DFT results

| Crystal | Case | Method | Remark | O 1s binding energy shift without final-state effects, relative to the O average in the defect-free film [eV] | Initial-state oxygen 1s core-electron binding energy minus that of the same atom without the defect [eV] |
|---|---|---|---|---|---|
| amorphous In-Ga mixed oxide with a molar In-to-Ga ratio of 1:2 | O atom (bonded to 3 Ga; 3.08 Å from the defect) at interstitial H (charge +1; as a hydroxyl; nearest metals Ga at 2.5 Å, Ga at 2.6 Å, In at 2.7 Å, Ga at 2.7 Å and In at 2.9 Å) | r2SCAN | not checked against measurements; a learned potential made the glass; includes a lasting rearrangement of the glass; without the cell's charged background, about 0.2 eV higher per unit of positive charge; with the core hole its sign may differ | 0.44 | 0.46 |